## yttrium aluminum garnet (Y3Al5O12), substitutional Se on the O site (Se_O)
r²SCAN with HSE06 band edges results
remark: a charge may not be stable; such peaks were too low in GaN
Eem (radiative e⁻ capture, initial charge +1): 2.83 eV

## tetragonal MgZnSe2 [P-4m2], substitutional P on the Mg site (P_Mg), atomically ordered alloy
r²SCAN+rVV10 with HSE06 band edges results
remark: such peaks were too low in GaN
emission maximum assuming radiative hole capture by a center of charge 0: 0.88 eV

## tetragonal perovskite BaTiO3, substitutional Ir on the Ti site (Ir_Ti)
r²SCAN with HSE06 band edges results
remark: the perfect host is probably unstable at 0 K; a charge may not be stable; such peaks were too low in GaN
emission maximum assuming radiative hole capture by a center of charge 0: 0.92 eV

## ferroelectric LiTaO3, substitutional Pd on the Li site (Pd_Li)
r²SCAN with HSE06 band edges results
remark: a charge may not be stable; such peaks were too low in GaN
Eem (radiative e⁻ capture, initial charge +2): 1.74 eV

## 2H-MoTe2 [P63/mmc], Au on Mo's site
r²SCAN+rVV10 with HSE06 band edges results
remark: such peaks were too low in GaN
emission maximum assuming radiative hole capture by a center of charge -1: 0.69 eV

## cubic GaAl3P4 [P-43m], substitutional Au on the Al site (Au_Al), atomically ordered alloy
r²SCAN with HSE06 band edges results
remark: such peaks were too low in GaN
Eem (radiative e⁻ capture, initial charge 0): 1.09 eV

## rhombohedral perovskite LaAlO3, substitutional Rh on the Al site (Rh_Al)
r²SCAN with HSE06 band edges results
remark: such peaks were too low in GaN
Eem (radiative e⁻ capture, initial charge +1): 2.87 eV

## zircon-type ZrSiO4, substitutional Rh on the Zr site (Rh_Zr)
r²SCAN with HSE06 band edges results
remark: such peaks were too low in GaN
Eem (radiative e⁻ capture, initial charge 0): 3.69 eV

## cubic SrTiO3, substitutional Ir on the Ti site (Ir_Ti)
r²SCAN with HSE06 band edges results
remark: a charge may not be stable; such peaks were too low in GaN
Eem (radiative e⁻ capture, initial charge +2): 1.04 eV